compound; symmetry; method; remark; net moment [μB per atom]
V3S4; C2/m; LDA; -; 0.3
OsPuB4; Cmmm; AM05; not the ground state; 0.7